Computed values

Hf2ZrTiO8 [P1] by r2SCAN+rVV10 (remark: doubtful: it includes the strain energy of another functional's geometry) -> energy of mixing from HfTiO4 and HfZrO4 in the P21 structure 2.243 meV/atom